Calculated properties

RhInAg₂O₄ in P3̄1m by DFT-HSE06 -> volume per atom 14 Å3/atom